DFT results

| formula | case | theory | intra-adsorbate Al–C bond length [Å] | r_max(C–C), adsorbate-internal bonds [Å] |
|---|---|---|---|---|
| Al(C2H5)3 on the Al/Sc-terminated (111) surface of Al3Sc at an initial Br coverage of 6.9 atoms nm⁻² | slab cell with a surface area of 1.16 nm² | rev-vdW-DF2 | 1.98 | 1.54 |